Calculated properties

Within PBE, a sheet of SnSSe (remark: doubtful) is found to have a valence band maximum below the vacuum level of 6.19 eV.
A nanosheet of InS (indium sulfide) (in-plane uniaxial ε = +1.6%, ⊥ shortest lattice translation) was studied in r2SCAN+D4, where its valence band maximum below the vacuum level equals 6.58 eV.
Within PBE, a sheet of GeSe (remark: doubtful) is found to have a valence band maximum below the vacuum level of 5.60 eV.
Within revPBE, a sheet of TlGaTe2 (-1.5% uniaxial strain in its plane, at right angles to a shortest lattice vector) (remark: doubtful) is found to have a valence band maximum below the vacuum level of 4.44 eV.
Within SCAN, a nanosheet of ZrS₂ (zirconium sulfide) is found to have a valence band maximum below the vacuum level of 6.83 eV.
Within PBEsol+SOC, a sheet of AuBr is found to have a valence band maximum below the vacuum level of 5.79 eV.
A nanosheet of ordered WS₁.₅Se₀.₅ (uniaxial Δa/a0 = +1%, with a the shortest lattice vector) was studied in r2SCAN (remark: doubtful), where its valence band maximum below the vacuum level equals 5.55 eV.
A nanosheet of PbS (lead sulfide) was studied in AM05, where its valence band maximum below the vacuum level equals 4.36 eV.
Within HSE06, a nanosheet of ScInSe₂Te (remark: doubtful) is found to have a valence band maximum below the vacuum level of 5.33 eV.
A sheet of SnGeS2 (-1.5% uniaxial strain in its plane, at right angles to a shortest lattice vector) was studied in HSE06@PBE, where its valence band maximum below the vacuum level equals 5.05 eV.
Within revTPSS, a nanosheet of ZrPtSe₂Te₂ (-1.5% in-plane biaxial strain) (remark: doubtful) is found to have a valence band maximum below the vacuum level of 4.68 eV.
A nanosheet of MoTe₂ (molybdenum telluride) (in-plane uniaxial ε = +3%, ⊥ shortest lattice translation) was studied in LDA, where its valence band maximum below the vacuum level equals 5.17 eV.